| crystal | symmetry | system | method | remark | result |
|---|---|---|---|---|---|
| loss of one Br atom from adsorbed MoBr4 to the Mo(110) surface, leaving MoBr3* and Br*, at a bromine precoverage of 5.3 atoms per nm² | - | 1.12 nm² surface supercell | harmonic transition-state theory on RPBE//rev-vdW-DF2 | the layer rearranges into a higher form than its reference, and a lower one may exist; the barrier may be too high, as the path starts above the reactants' lowest state; no saddle, and the path may rise further | log10 of the reverse rate coefficient in s⁻¹ per surface site at 300 °C, for unit coverages of the reacting species 0.3 |
| amorphous In-Ga-Zn oxide (In:Ga:Zn = 5:1:3) | - | O atom (bonded to 4 In; 3.84 Å from the defect) at interstitial H (charge +1; as a hydroxyl; nearest metals In at 2.5 Å, In at 2.7 Å, Zn at 2.8 Å, In at 2.9 Å and In at 3.0 Å) | LAK on r²SCAN geometries | such values missed their lab check; a learned potential made the glass | ¹⁷O quadrupole coupling constant (C_Q) 0.80 MHz |
| monolayer GaS on a polar monolayer of α-In2Se3 | - | 2×2 on √3×√3 cells, rotated by 30°, the polar layer strained to fit, the polar layer's dipole towards GaS, which lies on its fourfold side | rev-vdW-DF2 | not checked against measurements | conduction band offset ΔE_c (GaS minus polar layer) 0.796 eV; lowest conduction-band energy of GaS referred to the vacuum on the polar-layer side of the heterostructure -5.117 eV |
| the reaction SiN(CH3)2* + H* → HN(CH3)2* + Si* on Si-terminated C54-TiSi2(111) | - | - | r²SCAN+rVV10//rev-vdW-DF2 | the same calculation in rev-vdW-DF2 missed its lab check; the saddle is only one stage's, and another may be higher; DFT didn't follow the whole path | energy barrier measured from the isolated adsorbed reactants 1.15 eV |
| AlH3Cl on the (0001) surface of ruthenium | - | - | rev-vdW-DF2 | - | nearest-neighbour Al_ads–Ru_surf distance 2.54 Å; nearest-neighbour H_ads–Ru_surf distance 1.68 Å; intramolecular Al–Cl bond length of the adsorbed species 2.11 Å; r_max(Al–H), adsorbate-internal bonds 1.91 Å |
| monoclinic HfO2 | No. 14 | oxygen-site sulfur, 3-fold Hf-coordinated O site, mean distance 2.08 Å, total magnetic moment 1 μB for q = +5 and 0 μB for q = +4 | DFT-HSE06 | it has rearranged away from the named sites; one charge is never the lowest (negative U); the same atoms are lower as another defect; an unsure charge correction; the host itself traps this carrier about as well | trap level E_t − E_v (4+/5+) 0.32 eV; trap depth E_c − E_t (4+/5+) 5.40 eV |
| substitutional germanium on the indium site with additional hydrogen in the vicinity of the amorphous Al2O3/bixbyite In2O3(001) interface | - | in the bixbyite In2O3 region, d = 3.7 Å from interface 1 | DFT-r2SCAN | one site in one model; not checked against measurements | binding energy E_B of H (free-atom reference, ε_F = E_VBM of cubic bixbyite In2O3, positive for exothermic binding) 3.95 eV; E_b vs. free H atom (E_F = E_v + E_g/2 in bixbyite In2O3, > 0 if bound) 3.12 eV; hydrogen binding energy referenced to the isolated atom in the n-type limit (Fermi energy at the CBM of bixbyite In2O3, positive if favorable) 2.29 eV |
| interstitial O at the Σ3 (112)[1-10] symmetric tilt grain boundary in fluorite CoSi2 | - | GB solute coverage = 0.96 atoms nm⁻² | RPBE | not checked against measurements | segregation energy at the most favorable site relative to the corresponding bulk CoSi2 site, negative if segregating -1.29 eV |
| free-standing Hf0.5Zr0.5O2 slab (parent phase: polar orthorhombic Pca21, orientation: (001), cation layers: 6) | - | polar axis c, Hf and Zr in alternate planes, 1×2 cell, with 2 × (OH⁻ added on the positive face and H⁺ added on the negative face), doped with 2 N for O and 1 O vacancy per 53 Å² cell, dopants in the middle layers | PBEsol on r²SCAN+rVV10 geometries | not checked against measurements; includes the doped film's leaving its phase; sensitive to the arrangement of H; its sign can depend on which middle layer the dopants took | vacuum-level offset of the doped film minus that of the undoped film (positively polarized surface relative to negatively polarized surface) -1.72 eV |
| F in place of one Ti atom 4.2 Å below the TiN(100) surface | - | F displaced from the lattice site after relaxation | rev-vdW-DF2 | this method missed its lab check on pure metals; run without spin, though it may be magnetic | incorporation energy of F in place of Ti (F supplied by gaseous HF minus ½ H2, displaced atom going to crystalline Ti) 6.39 eV |
| amorphous SiO2 with 4.1 OH per nm² | - | band of the skeletal bend at Si bonded to C and three O (the lower in wavenumber of 2 such; 2 modes per cell) at the reacting site after the step O-H* + SiPh(OMe)3 → O-SiPh(OMe)2* + MeOH, 1.5 nm² cell | r²SCAN+rVV10 | such values missed their lab check in r2SCAN+rVV10; one small patch, and a learned potential made the glass; the product may have lower forms; less sure, as it couples to atoms that were held | intensity-weighted band center in the harmonic approximation 493 cm^-1; harmonic frequency with H replaced by D 469 cm^-1 |
| amorphous Ta2O5 with an areal OH density of 4.7 groups/nm² | - | reaction O-H* + AlEt3 → O-AlEt2* + C2H6 (first ligand exchange), surface cell area 1.27 nm² | r²SCAN+rVV10 | one patch of a glass that a learned potential made | difference in zero-point energy between the transition state and the adsorbed state -0.05 eV; ZPE correction to the transition state energy, referenced to the separated reactants -0.05 eV; change in zero-point energy on adsorption, before reaction 0.00 eV; ZPE contribution to the overall reaction energy, with reactants and products both at infinite separation 0.03 eV |
| SrCu2Ge2 | No. 139 | r2SCAN-relaxed structure | r²SCAN + SOC + Boltzmann transport with a constant mean free path | the same calculation in r2SCAN missed its lab check | ordinary R_H (B ∥ a, B → 0, 295 K) 1.21 ×10⁻¹⁰ m³/C; weak-field ordinary Hall constant at 295 K for a c-axis field (positive if hole-like) -0.523 ×10⁻¹⁰ m³/C; orientation-averaged normal Hall coefficient at 295 K (low field, negative for n-type conduction) 0.630 ×10⁻¹⁰ m³/C |
| amorphous oxide with a metal composition of In:Ga:Zn = 1:4:1 | - | In atom (bonded to 6 O at 2.10 to 2.34 Å), quenched sample no. 1, free of defects | DFT-r2SCAN | such values missed their lab check, which had only other elements; a learned potential made the glass | ¹¹⁵In quadrupolar coupling constant C_Q -197 MHz; η_Q 0.53 |
| free-standing Hf0.5Zr0.5O2 slab (parent phase: polar orthorhombic Pca21, orientation: (100), cation layers: 6) | - | polar axis c, Hf and Zr in alternate planes, 1×2 cell, bare, doped with 2 La for Hf and 1 O vacancy per 51 Å² cell, dopants in the second cation layer at the face with the lower vacuum level before doping | LDA on r²SCAN+rVV10 geometries | not checked against measurements | dopant solution energy (source: hexagonal La2O3, sink: monoclinic HfO2) 0.575 eV per La; doping-induced change in the work function difference between faces (initially higher vacuum-level face minus initially lower) 0.82 eV |
| unmodified iridium (111) | - | ordered monolayer of the thiol C12H26S (R-SH → RS* + ½ H2, R = dodecyl), areal density 4.49 nm⁻², 2-molecule supercell | optB88-vdW on rev-vdW-DF2 geometries | not checked against measurements; a thicker slab probably binds a little more strongly | monolayer formation energy per molecule from the uncoated substrate and the vapor (negative values favorable) -3.02 eV |